Calculated properties

DFT-r2SCAN predicts that Y16Ru15SbO48 (No. 2) has a bulk modulus of 202 GPa. DFT-r2SCAN predicts that Cu2AgSn(21-30) (No. 194) has a surface energy of 1.0 J/m². DFT-r2SCAN gives Sc2Ir6B (No. 225) a volume of 14 Å³ per atom. DFT-r2SCAN predicts that Sc16MnAl47 (No. 139) (non-spin-polarized) has a calculated band gap of 0.0 eV. r²SCAN+rVV10 gives the (40-1) surface of Li2TlBr5 (Cm) (remark: may be polar) a surface energy of 0.2 J/m². r²SCANh predicts that Pb16Ti15VO48 (No. 139) has an energy of formation of -2.5 eV per atom. DFT-r2SCAN gives the (21-2) surface of ScMgCo4B4 (P21/m) (no spin) a work function of 4.4 eV. r²SCAN+rVV10 predicts that Li4HfTe4 (No. 121) has a density of 4.35 g/cm³, an energy above competing phases of 99 meV/atom and a cohesive energy of 3.59 eV/atom. r²SCAN+rVV10 predicts that iron diantimonide (No. 58) has a net moment of 0.0 μB per atom. DFT-r2SCAN predicts that V2Pt3(0 0 1) (No. 139) has a surface energy of 1.4 J/m². r²SCAN+rVV10 predicts that Ag7NiSb8S8 (No. 1) has a bulk modulus of 34 GPa. DFT-r2SCAN gives YRu2O6 (No. 162) a shear modulus of 66 GPa and a Young's modulus of 175 GPa. DFT (LDA) predicts that rock salt tantalum carbide (No. 225) has a shear modulus of 241 GPa and a Young's modulus of 590 GPa. Experiment gives TaC (Fm-3m) a shear modulus of 220 GPa (B1, 300 K) and a Young's modulus of 560 GPa. DFT-PBEsol predicts that Ba11Sr4PdO16 (No. 139) has a density of 6.01 g/cm³ and an energy above competing phases of 115 meV/atom. DFT-HSE06 gives ordered Sr0.8Ca0.2O (No. 166) an energy of formation of -2.8 eV per atom. r²SCAN+rVV10 gives Fe4Ni (Fmmm) a net moment of 2.3 μB per atom. Experiment gives Fe0.8Ni0.2 (alloy) a saturation moment per atom of 2.22 μB. DFT-r2SCAN predicts that the (120) surface of CaGeO3 perovskite (Pnma) has an ionization potential of 6.8 eV. r²SCAN+D4 predicts that platinum sesquisulfide (No. 166) has a bulk modulus of 56 GPa. r²SCAN+rVV10 predicts that MnVTe3 (P21/m) has a volume of 25 Å³ per atom. DFT-r2SCAN gives CuMg7(O2)8 (No. 2) (remark: the magnetic order is undecided) a largest atomic moment of 0.66 μB, a magnetisation of 0.05 T and a lead of parallel spins over the best other order of 0.0 meV per magnetic atom. r²SCAN+rVV10 gives pyrochlore Hg2Ni2OF6 an energy of formation of -1.8 eV per atom. r²SCAN+rVV10 predicts that orthorhombic perovskite cesium strontium chloride has a density of 3.13 g/cm³, an energy above competing phases of 18 meV/atom and a cohesive energy of 4.03 eV/atom. DFT-r2SCAN gives Pb2HfTiO6 (I4mm) a density of 9.15 g/cm³ and a cohesive energy of 6.01 eV/atom. HSE06 (on a learned potential's structures, which DFT didn't relax again where its forces were small, with any size correction from that potential's own relaxations, and in HSE06's lattice) predicts that α-PbO2-type tin dioxide (No. 60) (remark: here with no correction for the supercell's size) has a migration barrier for O by vacancies along the easiest path, by HSE06 of 1.47 eV. DFT-r2SCAN gives a neutral O-site vacancy (V_O) in Ca2TiWO6 (No. 14) (O-rich) a defect formation energy of 6.0 eV. r²SCAN+rVV10 gives ScTaC (No. 59) a density of 8.61 g/cm³, an energy above competing phases of 11 meV/atom, a cohesive energy of 7.40 eV/atom and a states at Fermi level of 0.31 per eV per atom. r²SCAN0 predicts that Mg31ZnO32 (No. 221) has a density of 3.79 g/cm³ and an energy above competing phases of 3 meV/atom. r²SCAN+rVV10 gives ZrS3 (P21/m) a shear modulus of 26 GPa and a Young's modulus of 65 GPa. r²SCAN+rVV10 predicts that SrBiO3 (P21/c) has a density of 7.45 g/cm³, an energy above competing phases of -12 meV/atom and a cohesive energy of 4.64 eV/atom. HSE06+D3 predicts that stannite silver zinc tin sulfide has a calculated least direct gap of 1.46 eV, a calculated band gap with spin-orbit coupling of 1.44 eV, a density of 4.94 g/cm³ and an energy above competing phases of 18 meV/atom. In experiments on Ag2ZnSnS4 (pirquitasite, I-4), the density is 4.822 g/cm³ (X-ray density, natural mineral). r²SCAN+rVV10 predicts that alpha-PbO2-type zinc fluoride(1 1 0) has a surface energy of 0.8 J/m². DFT-r2SCAN gives Bi3Sb (R3m) a shear modulus of 15 GPa and a Young's modulus of 38 GPa.